Computed values

monoclinic Ca3MgU2N6 (No. 12) by DFT (r2SCAN) -> closest U–N contact distance 2.10 angstrom, closest Mg–N contact distance 2.29 angstrom, closest Ca–N contact distance 2.45 angstrom
tetragonal Ra2YUO6 (No. 87) by r2SCAN+U -> closest U–O contact distance 2.16 angstrom, closest Y–O contact distance 2.26 angstrom, closest Ra–O contact distance 2.93 angstrom